formula, symmetry, case, functional, remark, result, experiment
Zr2BC, Amm2, -, PET-MAD-S 1.6 (machine-learned potential), -, heat of formation -0.61 eV/atom, -
BaPb2F6 (barium lead fluoride), Immm, pressurized to 5 GPa, DFT (r2SCAN), -, maximum distance from Pb to its first-shell neighbors 2.534 Å; relative volume change -5.894 %, -
P2Se, P21/m, "(001) plane strained biaxially by +1.5%, remaining dimensions unchanged", DFT-LDA, -, strain energy 3.563 meV atom⁻¹; mean in-plane stress (negative in compression) 2.042 GPa, -
Al5As4Sb, I-4m2, -, DFT (PBEsol), -, Debye temperature ΘD from the average sound velocity 355.0 K, -
AuBiS2, R-3m, -, WC, -, cell volume per atom 28.2 Å³/atom, -
PdIn2 intermetallic, I4/mcm, -, DFT (PBEsol), -, cell volume per atom 20.0 Å³/atom, -
BaIrBr6, R-3m, -, SCAN, -, N(E) within ~0.2 eV of EF 0.795 states/eV per atom, -
Al5P3BiSb, R3m, -, DFT (r2SCAN), -, cell parameter a 4.082 Å; lattice parameter c 50.43 Å; calculated density 3.824 g cm⁻³; average nearest-neighbor distance 2.455 Å; minimum first-shell coordination distance d_min of Bi 2.625 Å; maximum distance from Bi to its first-shell neighbors 2.724 Å, -
La5NaS8, I-4, -, DFT (r2SCAN), -, calculated density 4.821 g cm⁻³; average nearest-neighbor distance 2.906 Å; cell parameter a 8.757 Å; lattice parameter c 8.750 Å; mean bond length between the Na site and its 4 nearest neighbours 2.952 Å, -
Pb2CdSnTe4, R3m, +2% uniaxial strain along [0001], TASK, -, theoretical direct band gap 1.487 eV, -
TiNb2Mo3, Cmm2, +2.4% biaxial strain in the (100) plane, DFT (r2SCAN), without LO-TO splitting, highest-frequency Γ mode without LO–TO splitting 231 cm^-1, -
Pb2AlTaO6 (lead aluminum tantalum oxide), R-3, -, MACE-MPA-0 (machine-learned potential), -, lowest ω_opt(Γ) (< 0 if imaginary) 20.26 cm^-1, -
Mg4HgZnTe6 (magnesium mercury zinc telluride), P3m1, -, optB88-vdW, -, hole effective mass mh* harmonically averaged over directions 0.230 m₀, -
hcp Cd, P63/mmc, uniaxially strained by -1.5% along [11-20], DFT (r2SCAN), "doubtful: the k-mesh, or the interpolation on it, may be too coarse", resistivity ρ at 300 K 13.1 μΩ-cm, "unstrained Cd (hcp, P63/mmc): resistivity = 7.3 μΩ cm (293 K)"
SrZnO2 (strontium zinc oxide), P3121, -, DFT (PBEsol), without LO-TO splitting, highest-frequency Γ mode without LO–TO splitting 625 cm^-1, -
K3YNb2O8 (potassium yttrium niobium oxide), P-3m1, -, SevenNet-l3i5 (machine-learned potential), -, cell volume per atom 18.6 Å³/atom, -
Cd3SnSe4 (cadmium tin selenide), Pm-3m, -, DFT-LDA, -, cell volume per atom 22.3 Å³/atom, -
MnCo2Ni2 intermetallic, C2/m, -, DFT (r2SCAN), doubtful: the cell and its end members may not have kept one structure, mixing enthalpy with respect to I4/m MnNi4 and I4/m MnCo4 19.88 meV atom⁻¹, -
MgCu2SiSeTe3, Cm, -, SCAN, doubtful: it includes the strain energy of another functional's geometry, heat of formation -0.36 eV/atom, -
Sr2Mg2PdPtSi4, C222, -, r²SCAN+SOC, -, N(E) within ~0.2 eV of EF 0.307 states/eV per atom, -
MnGa intermetallic, Cmcm, -, hybrid DFT (HSE06), -, net spin moment 1.92 Bohr magnetons per atom, -
CdSiN2, R-3m, constrained to the CdCN2 lattice, rSCAN, -, N(E) within ~0.2 eV of EF 0.144 states/eV per atom, -
ScBrI2, Cm, -, rVV10, -, bulk modulus 10 GPa, -
CdMg4O5 (cadmium magnesium oxide), I-4m2, strained +6.75% in shear between [001] and [100], DFT (r2SCAN), without LO-TO splitting, highest-frequency Γ mode without LO–TO splitting 657 cm^-1, -
Fe2NiTe3 (iron nickel telluride), R-3c, -, DFT-LDA, -, N(E) within ~0.4 eV of EF 1.060 states/eV per atom, -
Ba2HfTaO6 (barium hafnium tantalum oxide), Fm-3m, -, DFT (PBEsol), -, heat of formation -3.20 eV/atom, -
Ga3Al2AsSb4, R3m, uniaxially strained by -0.8% along [0001], hybrid DFT (HSE06), -, cell volume per atom 27.8 Å³/atom, -
MgMn2O3 (magnesium manganese oxide), Immm, -, r²SCAN+rVV10, not the ground state, net spin moment 1.67 Bohr magnetons per atom, -
Sr2Sn intermetallic, Fm-3m, pressurized to 2 GPa, hybrid DFT (HSE06), -, theoretical direct band gap 0.835 eV, -
HfVTa4Nb4 intermetallic, P-1, -, DFT (r2SCAN), -, "speed of sound (longitudinal, polycrystalline) 4.407 km s⁻¹; polycrystalline transverse sound velocity 1.947 km s⁻¹; Debye temperature ΘD from the average sound velocity 249.9 K", -
AlBP2, P3m1, uniaxially strained by -1% along [11-20], DFT (PBEsol), -, cell volume per atom 15.7 Å³/atom, -
Cs2PdTe2, Immm, -, DFT (r2SCAN), -, lowest ω_opt(Γ) (< 0 if imaginary) 36.68 cm^-1, -